single Mg adatom on the diamond(111)–H surface at full termination, one H per top C site
functional: transition-state theory on HSE06//r2SCAN+rVV10
remark: the same calculation in r2SCAN+rVV10 missed its lab check on barriers; a barrier under about 0.01 eV isn't resolved; the prefactor is assumed, and may be tenfold off; only a scale, as the barrier is under 3 kT
rate per path of hopping in the easiest direction (25 °C): 5.5e+12 s⁻¹
rate per path of hopping in the easiest direction (100 °C): 7.1e+12 s⁻¹
rate per path of hopping in the easiest direction (250 °C): 1e+13 s⁻¹
rate per path of hopping in the easiest direction (400 °C): 1.3e+13 s⁻¹

one adsorbed Sb atom on an Rh(110) substrate
functional: transition-state theory on r2SCAN+rVV10 with PBEsol's prefactor
remark: this method missed its lab check on barriers; the slab's magnetism may be an artefact
rate per path of hopping in the easiest direction (25 °C): 900 s⁻¹
rate per path of hopping in the easiest direction (100 °C): 65000 s⁻¹
rate per path of hopping in the easiest direction (250 °C): 8.7e+06 s⁻¹
rate per path of hopping in the easiest direction (400 °C): 1.3e+08 s⁻¹

a single Ta adatom on Mo(110) under 1.5% of biaxial tension
functional: transition-state theory on RPBE with r2SCAN+rVV10's prefactor
remark: not checked against measurements
rate per path of hopping in the easiest direction (25 °C): 1500 s⁻¹
rate per path of hopping in the easiest direction (100 °C): 96000 s⁻¹
rate per path of hopping in the easiest direction (250 °C): 1.1e+07 s⁻¹
rate per path of hopping in the easiest direction (400 °C): 1.5e+08 s⁻¹

one adsorbed Pb atom on an Ti(0001) substrate
functional: transition-state theory on RPBE with PBEsol's prefactor
remark: the same calculation in r2SCAN+rVV10 missed its lab check on barriers; only a scale, as the barrier is under 3 kT
rate per path of hopping in the easiest direction (25 °C): 3.5e+10 s⁻¹
rate per path of hopping in the easiest direction (100 °C): 5.2e+10 s⁻¹
rate per path of hopping in the easiest direction (250 °C): 8.3e+10 s⁻¹
rate per path of hopping in the easiest direction (400 °C): 1.1e+11 s⁻¹